Calculated properties

## TiCr5Ga2 in P-4m2, #115, uniaxially strained by +1.5% along [100]
r2SCAN meta-GGA results
average volume per atom: 12 A^3/atom